| compound | system | theory | remark | result |
|---|---|---|---|---|
| Cu$_2$O(100) model of the Cu native oxide, with 5.6 bridging OH sites per nm² | MoCl5 adsorbed on a full inhibitor layer of acetic acid (bound by AcOH + OH* → C2H3O2* + H2O; 5.6 per nm²), less one molecule per cell,, at a gas pressure of 10 Pa, in a 1.43 nm² simulation cell | transition-state theory on HSE06-D3(BJ)//r2SCAN+rVV10 | not checked against measurements; with estimated vibrations | log10(equilibrium coverage) of the molecularly adsorbed species at 400 °C, as a fraction of sites and with reactions neglected -2.3 |
| amorphous SiO$_2$ surface with 4.1 OH groups per nm² after bis(tert-butylimido)bis(dimethylamido)molybdenum reacts with O-H* to form O-Mo(NtBu)2(NMe2)* and release dimethylamine | H2 adsorbed, at a gas pressure of 10 Pa, in a 1.45 nm² simulation cell | transition-state theory on ωB97M-V//r2SCAN+rVV10 | not checked against measurements; one patch of a glass that a learned potential made; the slab has a lower form | log10(equilibrium coverage) of the molecularly adsorbed species at 250 °C, as a fraction of sites and with reactions neglected -7.4 |
| amorphous Si3N4 with 4.3 NH2 and 4.3 NH per nm² | dicarbonyl(cyclopentadienyl)(ethyl)ruthenium adsorbed on a full inhibitor layer of acetic acid (bound by AcOH + NH2* → C2H3O2* + NH3; 4.3 per nm²), less one molecule per cell,, 1.16 nm² cell, gas at 10 Pa | transition-state theory on HSE06-D3(BJ)//r2SCAN+rVV10 | not checked against measurements; one patch of a glass that a learned potential made; the slab has a lower form; with estimated vibrations | log10(equilibrium coverage) of the molecularly adsorbed species at 250 °C, as a fraction of sites and with reactions neglected -6.6 |
| clean (111) facet of Cu | methoxo(methyl)bis(methylcyclopentadienyl)hafnium adsorbed on a full inhibitor layer of butanethiol (bound by BuSH → C4H9S* + ½ H2; 6.1 per nm²), at a gas pressure of 10 Pa, in a 1.48 nm² simulation cell | transition-state theory on rev-vdW-DF2//r2SCAN+rVV10 | not checked against measurements; with estimated vibrations | log10(equilibrium coverage) of the molecularly adsorbed species at 250 °C, as a fraction of sites and with reactions neglected -10.9 |
| clean (0001) facet of Ru | (cyclopentadienyl)tris(dimethylamido)hafnium adsorbed on a full inhibitor layer of bis(dimethylamino)dimethylsilane (bound by SiMe2(NMe2)2 → SiC6H17N2* + ½ H2; 1.9 per nm²), at a gas pressure of 10 Pa, in a 1.57 nm² simulation cell | transition-state theory on optB88-vdW//r2SCAN+rVV10 | not checked against measurements; with estimated vibrations | log10(equilibrium coverage) of the molecularly adsorbed species at 250 °C, as a fraction of sites and with reactions neglected -6.9 |
| hydroxylated monoclinic ZrO2(-111), with 4.5 bridging OH per nm² | Mo(C6H6)2 adsorbed, 1.33 nm² cell, gas at 10 Pa | transition-state theory on HSE06-D3(BJ)//r2SCAN+rVV10 | not checked against measurements; a structure isn't fully relaxed | log10(equilibrium coverage) of the molecularly adsorbed species at 250 °C, as a fraction of sites and with reactions neglected -2.9 |
| amorphous Al$_2$O$_3$ with 7.2×10¹⁴ OH/cm² | (cyclopentadienyl)trimethoxohafnium adsorbed, at a gas pressure of 10 Pa, in a 1.11 nm² simulation cell | transition-state theory on HSE06-D3(BJ)//r2SCAN+rVV10 | not checked against measurements; one patch of a glass that a learned potential made; the slab has a lower form | log10(equilibrium coverage) of the molecularly adsorbed species at 250 °C, as a fraction of sites and with reactions neglected -0.9 |
| amorphous HfO$_2$ with 6.7×10¹⁴ OH/cm² | (cyclopentadienyl)trimethoxohafnium adsorbed, at a gas pressure of 10 Pa, in a 1.19 nm² simulation cell | transition-state theory on ωB97M-V//r2SCAN+rVV10 | not checked against measurements; one patch of a glass that a learned potential made | log10(equilibrium coverage) of the molecularly adsorbed species at 250 °C, as a fraction of sites and with reactions neglected 0.0 |